Computed values

When the gas-phase dissociation AlMe2(StBu)⁺ → AlMe2⁺ + StBu is calculated with ωB97M-V//ωB97X-D3(BJ) (remark: not checked against measurements), the dissociation energy at 0 K is 1.81 eV. When Co at an interstitial site in zincblende silicon carbide is calculated with r²SCAN, the distance from the Co atom to its nearest neighbour, Si (charge +3) is 2.10 Å, the distance from the Co atom to its nearest neighbour, Si (charge +2) is 2.09 Å, the distance from the Co atom to its nearest neighbour, C (charge +1) is 1.82 Å and the distance from the Co atom to its nearest neighbour, C (charge -1) is 2.00 Å. We ran HSE06 (relaxed in HSE06) on self-trapped holes (a peroxide at charge +2) in amorphous In-Zn oxide (In:Zn = 2:1) (on atoms within a few Å of an O site at the top of the valence band, originally bonded to Zn at 1.89 Å, Zn at 1.90 Å, Zn at 1.94 Å, Zn at 2.02 Å) (remark: a learned potential made the glass; not checked against measurements, and a related check on crystals missed; one site in one model; includes a lasting rearrangement of the glass; a lower form of another sort isn't counted) and found that its transition level below conduction band (+2/+1) is 0.61 eV, its transition level below conduction band (+1/0) is 1.65 eV, its transition level above valence band (+2/+1) is 1.33 eV and its transition level above valence band (+1/0) is 0.29 eV. When an O atom (bonded to 2 In and 2 Ga; 3.48 Å from the defect) at interstitial H (charge +1; as a hydroxyl; nearest metals Ga at 2.4 Å, In at 2.4 Å, Ga at 2.6 Å, Ga at 2.6 Å and In at 2.8 Å) in amorphous In-Ga mixed oxide with a molar In-to-Ga ratio of 2:1 is calculated with r²SCAN (remark: not checked against measurements; a learned potential made the glass; includes a lasting rearrangement of the glass; without the cell's charged background, about 0.2 eV higher per unit of positive charge; with the core hole its sign may differ), the initial-state O 1s binding-energy shift (relative to its element's mean in the defect-free film) is 0.60 eV and the initial-state O 1s binding-energy shift (relative to the same atom without the defect) is -0.29 eV. When a Zn atom (bonded to 4 O; 3.98 Å from the defect) at an O vacancy holding one H (charge +1; as H on metal; the missing O was bonded to 3 Ga and 1 Zn; nearest metals Ga at 2.1 Å, Zn at 2.2 Å, Ga at 2.4 Å, Ga at 2.5 Å and Ga at 3.1 Å) in amorphous InGaZnO4 of low density (5.53 g/cm³) is calculated with LAK on r2SCAN geometries (remark: such values missed their lab check; a learned potential made the glass; the structure isn't a minimum in HSE06), the quadrupole coupling C_Q of ⁶⁷Zn is -27.2 MHz. We ran PBEsol on rescaled r2SCAN geometries on a free-standing (110) slab, 0.67 nm thick, of molybdenum (Im-3m) (thickness: 3 atomic layers, top-side adsorbate: ordered Cl at 7.1 atoms/nm², temperature: 300 K, transport direction: [1-1-1]) (remark: not checked against measurements; the adsorbed atoms are so close that they probably repel and overlap) and found that its ballistic conductance per width (Fermi level shifted by -0.2 eV) is 10.5 G₀/nm, its ballistic conductance per width (Fermi level shifted by -0.1 eV) is 10.2 G₀/nm, its ballistic conductance per width (Fermi level shifted by +0.1 eV) is 10.1 G₀/nm and its ballistic conductance per width (Fermi level shifted by +0.2 eV) is 10.8 G₀/nm. We ran transition-state theory on r2SCAN+rVV10 on the reaction Hf(NEtMe)4 → C12H31HfN4* + H* (by C-H scission; Hf(NEtMe)4 = tetrakis(ethylmethylamido)hafnium) at a full inhibitor layer of acetylacetone (enol) (bound by Hacac → C5H7O2* + ½ H2; 2.5 per nm²) on bare (0001) face of ruthenium (1.57 nm² supercell, gas pressure 10 Pa) (remark: not checked against measurements; an unconfirmed saddle; the inhibitors move aside, over an unknown barrier; with estimated vibrations) and found that its log10 of the prefactor of the reaction from the adsorbed state in s⁻¹ (250 °C) is 9.7 and its log10 of the rate constant of the reaction from the adsorbed state in s⁻¹ (250 °C) is -4.8. When regular zinc-oxygen bond near the interface of amorphous Al2O3 on amorphous In3GaZn2O8 (0.6 Å into the amorphous In3GaZn2O8 from interface 2, total charge 0, reaction: Zn-O + H2 → Zn-H + H-O) is calculated with r2SCAN+rVV10 + transition-state theory with a kT/h prefactor (remark: one path at one site in one model; may include a change elsewhere in the stack; not checked against measurements), the log10 of the zero-point-corrected reverse rate per second (at 125 °C) is 0.7 and the log10 of the zero-point-corrected reverse rate per second (at 400 °C) is 5.9.